{"compound": "Bi3Sb3SeS2Te6", "system": "isolated sheet, -1.6% biaxial strain in its plane", "method": "PBE+D3(BJ)", "strain energy Es [meV per atom]": 4.152, "mean in-plane stress (σxx + σyy)/2 (negative in compression) [N/m]": -1.389}